DFT results

When a surface Ru atom (bonded to 9 Ru, and to N and Hf of the adsorbate; 0.2 Å above the adsorbate-free surface's top heavy atom; one of 2 alike) beside intact adsorbed Hf(NEt2)4 on adsorbate-free Ru (0001) facet (coverage 0.63 per nm²) is calculated with r²SCAN ΔSCF on r²SCAN+rVV10 geometries (remark: its lab check passed, but had no case like this), the Ru 3d5/2 core-level binding energy (CLBE, Fermi-level reference, aligned to one measured peak) is 279.72 eV, the ΔE_B(Ru 3d5/2) relative to the substrate line is -0.28 eV, the Ru 3d5/2 BE shift from the substrate line (initial-state part only) is -0.28 eV and the Ru 3d5/2 final-state shift vs. the substrate line is 0.00 eV.